the TS of the addition reaction VOCl3(g) + SiH2Cl2(g) → V(SiH2ClO)Cl4(g) (singlet pathway) was studied in ωB97X-D3(BJ), where its breaking Si–Cl bond length equals 2.30 angstrom, its Mayer bond order of the breaking Si–Cl bond equals 0.68, its forming V–Cl bond length equals 2.56 angstrom, its Mayer bond order of the incipient V···Cl bond equals 0.51, its forming Si–O bond length equals 1.90 angstrom and its Mayer bond order of the incipient Si···O bond equals 0.56. the gas-phase formation of SiCl2(CH3)2 and Al(CH3)2Cl from SiCl3CH3 and Al(CH3)3 via ligand exchange was studied in ωB97X-D3(BJ), where its reacting Si-Cl bond length in reactant 1 equals 2.04 angstrom, its MBO of the reacting Si–Cl bond in reactant 1 equals 1.21, its atomic charge of Si in the first reactant from Hirshfeld population analysis equals 0.36 e, its second reactant's reacting Al–C bond length equals 1.96 angstrom, its Mayer bond order of the reacting Al-C bond in the second reactant equals 1.05 and its Hirshfeld partial charge on the Al atom of the second reactant equals 0.59 e. Within ωB97X-D3(BJ), the product complex of the gas-phase ligand exchange IrCl3 + SiH2Cl2 → IrHCl2 + SiHCl3 (triplet) is found to have a Si–Cl separation for the bond created by the reaction of 2.04 angstrom and a Si–Cl Mayer BO (bond made in the reaction) of 1.14. the gas-phase protolysis SiH2Cl2 + CH3SH → SiH2ClSCH3 + HCl was studied in ωB97X-D3(BJ), where its reacting Si-Cl bond length in reactant 1 equals 2.04 angstrom, its MBO of the reacting Si–Cl bond in reactant 1 equals 1.18, its atomic charge of Si in the first reactant from Hirshfeld population analysis equals 0.35 e, its second reactant's reacting H–S bond length equals 1.34 angstrom and its Mayer bond order of the reacting H-S bond in the second reactant equals 0.98. the protolytic elimination of HCl from SiH2ClNH2 + NH3 to form SiH2(NH2)2 in the gas phase was studied in ωB97X-D3(BJ), where its reacting Si-Cl bond length in reactant 1 equals 2.07 angstrom, its MBO of the reacting Si–Cl bond in reactant 1 equals 1.10, its atomic charge of Si in the first reactant from Hirshfeld population analysis equals 0.38 e, its second reactant's reacting H–N bond length equals 1.01 angstrom and its Mayer bond order of the reacting H-N bond in the second reactant equals 1.00.